crystal  symmetry  method  largest atomic moment [μB]  magnetisation [T]  size of the spin polarisation at Fermi level [%]
Cr3BN  Cmcm  r2SCAN  1.54  0.00  0.00